When the Zr2Ge(101) surface in I4/mcm is calculated with r2SCAN meta-GGA, the E_vac − EF is 3.36 eV. When SrSn2O3 in P21/c is calculated with r2SCAN meta-GGA, the cell volume per atom is 20.9 Å^3/atom. When Cu2BeGeTe4 in I-4 (temperature: 300) is calculated with HSE06 hybrid DFT, the BTE-predicted c-direction phonon thermal conductivity κph at 300 K in HSE06 is 9.82 W m⁻¹ K⁻¹. We ran r2SCAN+U on copper(II) tantalate (CuTa2O6) in P42/mnm and found that its ρ is 8.46 g/cm^3 and its energy relative to competing phases is 34 meV/atom. We ran r2SCAN meta-GGA on Bi2MgMnO6 in P21/c and found that its B0 is 127 GPa. When silica (SiO2) in P212121 is calculated with HSE06, on the structure from r2SCAN, of the electrons alone, at long wavelengths, the HSE06-calculated refractive-index anisotropy Δn is 0.002 and the refractive index n (HSE06) is 1.453. As measured, SiO2 (phase not stated) has a size of the birefringence of 0.009. As measured, SiO2 (α-cristobalite) has a refractive index of 1.484 (single value). We ran Boltzmann equation in the hybrid HSE06 on BaYCuTe3 in Cmcm and found that its off-diagonal share of the phonon thermal conductivity at 300 K calculated with HSE06 is 9.99 %, its κph anisotropy ratio (max/min, 300 K, HSE06-BTE) is 2.71, its lattice thermal conductivity along the least conductive direction at 300 K (BTE, HSE06) is 0.77 W m⁻¹ K⁻¹, its mean phonon Γ/ω (HSE06, 300 K) is 3.0 % and its average lattice thermal conductivity at 300 K from the Boltzmann transport equation (HSE06) is 1.30 W m⁻¹ K⁻¹. When ThMnAl in Imma is calculated with r2SCAN meta-GGA, the intermediate principal plasma energy normalized to the largest is 0.94, the solar-weighted absorptance of a planar surface is 34 %, the T_vis (daylight, 200 nm thick film) is 0.00 %, the plasmonic FOM (−Re ε/Im ε) at 555 nm is 0.29, the R at 555 nm is 63 % and the polarization-dependent reflectance difference (555 nm) is 4 points. We ran G₀W₀@r2SCAN on D023 zirconium trialuminide in I4/mmm and found that its G0W0 electron lifetime at 2 eV is 13.2 fs, its hot-electron inelastic mean free path at 2 eV calculated with G0W0 is 6.9 nm, its hot-electron inelastic mean free path at 5 eV calculated with G0W0 is 1.1 nm, its hot-hole lifetime at 2 eV (G0W0) is 11.0 fs and its inelastic mean free path (IMFP) of 2 eV holes from G₀W₀ is 5.5 nm. We ran r2SCAN meta-GGA on MnNi15Zn4 in P4/mmm and found that its magnetization M is 0.53 μ_B/atom. We ran HSE06 hybrid DFT on Ca3Sn2O7 in Cmc21 (temperature: 300) and found that its BTE-predicted c-direction phonon thermal conductivity κph at 300 K in HSE06 is 5.22 W m⁻¹ K⁻¹. When chalcopyrite-type zinc germanium phosphide (donors: 5, acceptors: 5, bias: 0.7) is calculated with Kwant, on bands from HSE06 with spin-orbit coupling (remark: or less, for an indirect gap, without phonons), the peak forward tunneling current density is -6 log₁₀ of A/cm². We ran r2SCAN meta-GGA on the Fe5Ge2B(211) surface in I4/mcm and found that its γ_surf is 1.30 J/m2. We ran r2SCAN meta-GGA on Li2Ni2C in P4/mmm and found that its largest atom-resolved magnetic moment is 0.36 μ_B, its saturation magnetic polarisation Js is 0.17 T, its absolute value of the spin polarization at EF is 7 % and its min(E_non-FM) − EFM is 9 meV per magnetic atom. We ran r2SCAN meta-GGA on La3Ni3Zn in Cmcm and found that its shear elastic modulus is 8 GPa and its Young modulus is 22 GPa. When orthorhombic zinc monoarsenide is calculated with HSE06 hybrid DFT, the κL along the highest-κL direction (BTE, HSE06, 300 K) is 3.45 W m⁻¹ K⁻¹.